Simulation summary

According to r²SCAN on HSE06 geometries, a Pb dopant on an Al site (Pb_Al) in α-aluminium oxide (space group R-3c) (charge 0, spin 1/2, about C3 symmetry, nucleus: Al with 6 O at 1.81 to 1.99 Å, 3.17 Å from the atom with the most spin, mean of 3 alike) has a ²⁷Al quadrupolar coupling constant of -4.05 MHz and a spin-up minus spin-down electron count in the atom's Voronoi cell of -0.001 electrons.

At the RPBE on r²SCAN geometries level, the Mg interstitial (Mg_i) in vanadium aluminium carbide (space group P6_3/mmc) (remark: not checked against measurements; it pushes an atom of Al off its site) shows an E_sol(Mg) vs. bulk Mg of 4.39 eV.